Computed values

At the PET-OMat-S (machine-learned potential) level, the Nb-Pt-Ti compound NbPt2Ti3 in Pmc2_1, No. 26 shows a formation enthalpy of -0.56 eV per atom.
At the DFT (LDA) level, Na4ZrCO6 in C2, No. 5 ((010)-plane biaxial strain: +1.5%) (remark: doubtful) shows a mh* (harmonic average over directions) of 4.306 m_e.
At the DFT-PBE level, the Ir-Co compound IrCo in P6_3/mmc, No. 194 ((0001)-plane biaxial strain: +2.4%) (remark: not the ground state) shows a strain perpendicular to the (0001) plane of -1.153 %.
According to DFT-PBEsol, Hf2Ti6CN3 in C2/m, No. 12 has a computed energy gap of 0.00 eV.
According to rev-vdW-DF2, Sn2Ge2SSe3 in Pm, No. 6 ((001)-plane biaxial strain: +0.8%) has a longest S–neighbour distance in the first coordination sphere of 2.538 angstrom and a strain perpendicular to the (001) plane of -0.438 %.
According to DFT-r2SCAN, NaScSe2O6 in Pnma, No. 62 (applied [010]–[100] shear of +6.75%) has a mean distance to the closest neighbouring atom of 1.812 angstrom, a shortest Se nearest-neighbour distance of 1.698 angstrom and a longest Se–neighbour distance in the first coordination sphere of 1.719 angstrom.
At the rev-vdW-DF2 level, Mo3ReS8 in Pmm2 (+1.6% biaxial strain in the (010) plane, other dimensions held) shows a computed energy gap of 0.00 eV.
According to DFT (LDA), Cs2Al2Br3F3 in R3m, No. 160 has a formation enthalpy of -2.27 eV per atom.